hexagonal CsDyO2 (space group #194); HSE06 under pressure (with r2SCAN+rVV10's cells and pressures) (remark: 4f levels left out); least direct HSE06 gap's slope with the logarithm of the volume: -1.47 eV
Hf2(CN2)N2 (space group P-3m1); HSE06 under pressure (with r2SCAN's cells and pressures); least direct HSE06 gap's slope with the logarithm of the volume: -2.94 eV